[HISS] β-silicon nitride (P6₃/m), antimony substituting for nitrogen, N site with 3 Si ligands, mean bond length 1.74 Å, net spin moment 0 μB when the charge is +2 and 1 μB when it is +1, metastable geometry at charge +2 (remark: it has rearranged away from the named sites; one charge is never the lowest (negative U); this method missed its lab check): transition level above valence band (+2/+1) = 2.38 eV, transition level below conduction band (+2/+1) = 4.25 eV
[r²SCAN+rVV10//rev-vdW-DF2] surface reaction SiI(CH₃)₃_ads → Si(CH₃)₃_ads + I_ads on single-crystal Mo(110) (remark: the same calculation in rev-vdW-DF2 missed its lab check): activation barrier from the adsorbed reactant = 0.13 eV, energy of the transition state relative to the gas-phase reactant = -1.12 eV
[r²SCAN ΔSCF on r²SCAN+rVV10 geometries] bare W(110) surface, C atom (bonded to H, N and C, and to 2 W of the surface) of intact adsorbed pyridine, adsorbed at an areal density of 0.88/nm² (remark: its lab check passed, but had no case like this): core-level C 1s binding energy (from the Fermi level, calibrated to one measured line) = 285.22 eV
[r²SCAN-D4/SMD//B3LYP-D4] aqueous oxidation of the Si-Si bond of Si(SiH3)(CH3)(OH)-SiH3 (a cluster model of silicon with carbon) by HO2⁻, explicit solvation by 3 extra waters, 1 molar etchant, oxidation in more than one elementary step (remark: this method missed its lab check): Gibbs energy of the reactant complex relative to the separated reactants (25 °C) = -14.1 kJ/mol, Gibbs energy of the first transition state relative to the separated reactants (Si-O forms, 25 °C) = 29.9 kJ/mol, Gibbs energy of the intermediate relative to the separated reactants (adduct, 25 °C) = 12.0 kJ/mol, Gibbs energy of the second transition state relative to the separated reactants (Si-O forms, Si-Si breaks, O-O breaks and H transfer, 25 °C) = 1.2 kJ/mol, Gibbs energy of the product complex relative to the separated reactants (25 °C) = -531.8 kJ/mol
[r²SCAN+rVV10//rev-vdW-DF2] the reaction CHNH2* → CNH2* + H* on Al-terminated Al3Ta(110) (remark: the same calculation in rev-vdW-DF2 missed its lab check): activation barrier from the adsorbed reactant = 0.99 eV
[r²SCAN+rVV10] vacancy of Te beside a vacancy of Te across the layer in free-standing monolayer 2H-WTe2 (remark: not checked against measurements): binding energy (positive if they attract) (between neutral defects) = 1.06 eV
[detailed balance with unit sticking on r²SCAN+rVV10//rev-vdW-DF2] HCN adsorbed on Si-terminated CoSi2(111) (remark: the same calculation in rev-vdW-DF2 missed its lab check on binding energies): log10 of the desorption rate constant in s⁻¹ (200 °C) = 0.4, log10 of the desorption rate constant in s⁻¹ (300 °C) = 3.3, log10 of the desorption rate constant in s⁻¹ (400 °C) = 5.3
[r²SCAN+SOC + Boltzmann transport with a constant mean free path] orthorhombic V₃GeC (Cmcm), r2SCAN-optimized geometry with lattice parameters a < c < b (remark: the same calculation in r2SCAN missed its lab check; so anisotropic that a polycrystal's value can lie far from the mean): ordinary weak-field Hall coefficient at 295 K (negative if electron-like) (field along a) = -0.672 ×10⁻¹⁰ m³/C, ordinary weak-field Hall coefficient at 295 K (negative if electron-like) (field along b) = 0.037 ×10⁻¹⁰ m³/C, ordinary weak-field Hall coefficient at 295 K (negative if electron-like) (field along c) = -8.09 ×10⁻¹⁰ m³/C, ordinary weak-field Hall coefficient at 295 K (negative if electron-like) (averaged over directions) = -2.91 ×10⁻¹⁰ m³/C
[PBEsol on r²SCAN geometries] an extra Ir atom in amorphous Cu50Ta50, relaxed from the largest voids, mean over sites (remark: not checked against measurements; a learned potential made the glass; other atoms move most in some hops): solution energy at the easiest hop's saddle (against bulk Ir) = 1.13 eV
[RPBE + defect scattering theory] orthorhombic Cu₃Al (Pmmn), chlorine substituting for copper, Cu(2b) site, setting with a < b (remark: not checked against measurements): residual resistivity in the dilute limit (averaged over directions) = 14.3 μΩ cm per at.%
[PBE0-D3(BJ)//ωB97X-D3(BJ)] gaseous GeI4, name: germanium tetraiodide (remark: not checked against measurements; probably a little low, as the bonds to iodine come out too short): vertical electron affinity = 1.88 eV, anion vertical detachment energy = 2.99 eV
[scalar-relativistic MP2] K + V system (two neutral atoms in free space), lowest-energy state found, separate α and β spatial orbitals (remark: less sure, as one determinant describes the pair poorly; unlike r2SCAN's): net number of unpaired spins (2 Å apart) = 4, net number of unpaired spins (2.2 Å apart) = 4
[PBE0-D3(BJ)//ωB97X-D3(BJ)] gaseous c-C4F8, name: octafluorocyclobutane: vertical ionization energy = 11.74 eV, adiabatic ionization energy = 11.07 eV
[PBEsol + Boltzmann transport with a constant mean free path] NiAs-type nickel bismuthide, DFT-r2SCAN optimised crystal structure (remark: the same calculation in r2SCAN missed its lab check): apparent carrier density from the size of the mean Hall coefficient at 295 K = 7.24 ×10²² cm⁻³, Hall mobility at 295 K per nm of mean free path = 0.968 cm²/(V s)
[PBE0-D3(BJ)//ωB97X-D3(BJ)] dissociative (e,2e) ionization of gas-phase Ir(SiH₃)(CO)₃ to SiH₃⁺ and neutral Ir(CO)₃ (remark: not checked against measurements): thermochemical threshold energy at 0 K = 11.30 eV
[r²SCAN+rVV10] Pca2₁ Hf₀.₅Zr₀.₅O₂ with 6.25% Ti on the cation sites, (111)-oriented film at +1% biaxial strain, single Hf₁₅Zr₁₅Ti₂O₆₄ special quasirandom structure: mean Born effective charge of Ti = 5.28 e, mean Born effective charge of Hf = 5.27 e, mean Born effective charge of Zr = 5.35 e, mean Born effective charge of O = -2.65 e